Computed values

Crystal; Case; Functional; Remark; Result
zinc blende Si0.5Ge0.5; vacant germanium site (VGe), an ordered alloy, charge -1, spin 1/2, about Cs symmetry, nucleus: Ge with 4 Si at 2.40 to 2.47 Å, 5.62 Å from the atom with the most spin; PBEsol on HSE06 geometries; "a lower, rearranged state exists; the state is in doubt; the ground state is unsure; the isotropic part lacks core polarization"; "isotropic ⁷³Ge hyperfine constant -20.2 MHz; ⁷³Ge anisotropic hf coupling A_aniso (A∥ = A_iso + 2A_aniso) -2.47 MHz"
SiF overlayer on Pt(111); surface cell area 1.29 nm²; RPBE//rev-vdW-DF2; -; "ΔEf per adsorbate at θ = 0.8 nm⁻² (ref. HF(g), SiH4(g), H2(g)) -2.96 eV; ΔEf per adsorbate at θ = 2.3 nm⁻² (ref. HF(g), SiH4(g), H2(g)) -2.89 eV; ΔEf per adsorbate at θ = 4.7 nm⁻² (ref. HF(g), SiH4(g), H2(g)) -2.77 eV"